Computed values

Compound	Symmetry	Theory	Result
AgZnF5	C2/c, #15	DFT (r2SCAN)	net magnetic moment 0.00 μB per atom
LaAu4Ga4	P42/nmc	DFT (r2SCAN)	resistivity times mean free path along worst axis 23.6 ×10⁻¹⁶ Ω m²
Ti2IrPtCu2In2	P-4m2, #115	DFT (r2SCAN)	field gradient Vzz (Ti) -0.99 ×10²¹ V/m²; field gradient's asymmetry (Ti) 0.96; quadrupole coupling size (Ti) 5.94 MHz; highest NQR line (Ti) 1.15 MHz; field gradient Vzz (In) -1.45 ×10²¹ V/m²; field gradient's asymmetry (In) 0.93
EuPdF6	R-3, #148	DFT (r2SCAN)	nearest neighbours (Pd–F) 2.00 Å; nearest neighbours (Eu–F) 2.27 Å
FeCoAlGe	F-43m, #216	DFT (r2SCAN)	nearest neighbours (Co–Al) 2.46 Å; nearest neighbours (Fe–Ge) 2.46 Å
Ba4RuIr2O10	Cmc21, #36	DFT (r2SCAN)	sizes of spin moments (with spin-orbit coupling, Ru) 1.11 μB; net spin moment (with spin-orbit coupling) 2.06 μB per formula unit
In4SeS3	Pmn21, #31	r2SCAN+rVV10	electrons per atom (filled shells, In 5s) 1.3; band centre from the valence band top (filled shells, In 5s) -3.88 eV; electrons per atom (filled shells, In 5p) 1.3; electrons per atom (filled shells, Se 4p) 4.5; band centre from the valence band top (filled shells, Se 4p) -2.66 eV; electrons per atom (filled shells, S 3p) 4.7
Sc4Ir3Zn	R-3m	DFT (r2SCAN)	mean Bader basin volume (Sc) 10.0 Å³; mean Bader basin volume (Ir) 26.0 Å³; mean Bader basin volume (Zn) 17.6 Å³